Calculated properties

interstitial Ag in p-OSG (SiCOH), CH3/Si = 2/3, energetically preferred site of each cell, arithmetic mean over cells
functional: r2SCAN
remark: not checked against measurements; the glass is a bond-switching model
transition level above valence band (+1/0): 3.65 eV
transition level above valence band (0/-1): 4.63 eV

diamond cubic Si in Fd-3m, Ga on Si's site next to Pt on Si's site, in its lowest form at each charge
functional: r2SCAN
remark: the spin is unsure
transition level above valence band (0/-1): 0.63 eV
pressure coefficient of the transition level's height above the valence band (0/-1): -4 meV/GPa
pressure coefficient of the transition level's depth below the conduction band (0/-1): -13 meV/GPa

c-In2O3, Te substitutional on O, spin-polarized, total moment 1 μB at charge state +3 and 0 μB at charge state +2, not the lowest-energy structure but a metastable one at charge state +2
functional: HSE06
remark: it has rearranged away from the named sites; one charge is never the lowest (negative U)
transition level above valence band (+3/+2): 1.70 eV
transition level below conduction band (+3/+2): 0.91 eV

alpha-quartz SiO2 in P3221, Hf on Si's site next to N on O's site, in its lowest form at each charge
functional: r2SCAN
remark: its two charges lie on unlike sites or axes; not checked against measurements
transition level above valence band (+2/+1): 0.47 eV

monoclinic HfO2, H interstitial complexed with a Ti substitutional on Hf, spin-polarized, total moment 0 μB at charge state -1 and 1 μB at charge state -2, not the lowest-energy structure but a metastable one at charge state -1
functional: r2SCAN
remark: one charge is never the lowest (negative U); the pair isn't bound at some charges; this method missed its lab check
transition level above valence band (-1/-2): 3.49 eV
transition level below conduction band (-1/-2): 1.10 eV

zincblende SiC, Pt substitutional on Si, lowest-energy structure taken separately for each charge
functional: HSE06
remark: the spin is unsure; not checked against measurements
transition level above valence band (+1/0): 1.22 eV
pressure coefficient of the transition level's height above the valence band (+1/0): 4 meV/GPa
pressure coefficient of the transition level's depth below the conduction band (+1/0): -7 meV/GPa

Si-rich a-SiN:H (13% H) containing one added Y atom, energetically preferred site of each cell, arithmetic mean over cells
functional: r²SCAN+rVV10 on r²SCAN geometries
remark: not checked against measurements; the glass is a bond-switching model; a charge between them is left out, as it didn't stay on the guest
transition level above valence band (+3/+1): 0.04 eV

MgZn3Se4 (magnesium zinc selenide) in P-43m, #215, Cr substitutional on Zn, atomically ordered alloy
functional: DD-RSH-CAM
remark: less sure for a partly filled d or f shell; this method missed its lab check
transition level above valence band (+1/0): 0.51 eV
transition level below conduction band (+1/0): 2.86 eV
transition level above valence band (0/-1): 3.05 eV
transition level below conduction band (0/-1): 0.32 eV

cubic BAs in F-43m, Ag on B's site
functional: r²SCAN with HSE06 band edges
remark: less sure for a partly filled d or f shell
transition level above valence band (0/-1): 0.95 eV
transition level below conduction band (0/-1): 0.88 eV

ZnO (zinc oxide), vacant O site complexed with a Cu substitutional on Zn, N↑ − N↓ equivalent to 1 μB at q = 0 and 0 μB at q = -1
functional: HSE06
remark: one charge is never the lowest (negative U)
transition level above valence band (0/-1): 1.83 eV
transition level below conduction band (0/-1): 0.72 eV

zincblende GeSi in F-43m, #216, Ce substitutional on Si
functional: r²SCAN with HSE06 band edges
remark: not converged with the cell's size; less sure for a partly filled d or f shell; a charge may not be stable; not checked against measurements
transition level above valence band (+1/0): 0.51 eV
transition level below conduction band (+1/0): 0.58 eV
transition level above valence band (0/-1): 0.57 eV
transition level below conduction band (0/-1): 0.53 eV

Ru_W with adjacent adsorbed H in monolayer 2H-WS2 without substrate
functional: dielectric-dependent range-separated hybrid r²SCAN
remark: such values missed their lab check
transition level above valence band (+1/0): 1.30 eV
transition level below conduction band (+1/0): 1.63 eV
transition level relative to the vacuum level (+1/0): -5.13 eV
transition level above valence band (0/-1): 2.21 eV
transition level below conduction band (0/-1): 0.72 eV
transition level relative to the vacuum level (0/-1): -4.22 eV

Y interstitial in amorphous SiBCN with an H content of 8%, energetically preferred site of each cell, arithmetic mean over cells
functional: r²SCAN+rVV10 on r²SCAN geometries
remark: not checked against measurements; the glass is a bond-switching model; the guest binds to a flaw of the glass in some cells; a charge between them is left out, as it didn't stay on the guest
transition level above valence band (+3/+1): 0.05 eV

AlN (aluminum nitride), H interstitial complexed with a B substitutional on Al, N↑ − N↓ equivalent to 0 μB at q = +1 and 1 μB at q = 0
functional: r2SCAN
remark: one charge is never the lowest (negative U); this method missed its lab check
transition level above valence band (+1/0): 3.72 eV
transition level below conduction band (+1/0): 1.19 eV

HfSiO4 in I4_1/amd, #141, B substitutional on Si, N↑ − N↓ equivalent to 2 μB at q = +1 and 1 μB at q = 0
functional: DD-r²SCAN
remark: the same atoms are lower as another defect
transition level above valence band (+1/0): 1.45 eV
transition level below conduction band (+1/0): 7.14 eV

Aurivillius-phase SrBi2Ta2O9 in Cmc21, B on Sr's site
functional: r²SCAN with HSE06 band edges + a hydrogenic model with r²SCAN's band mass
remark: the host's gap is unsure; this method missed its lab check
transition level above valence band (+1/0): 3.77 eV
transition level below conduction band (+1/0): 0.00 eV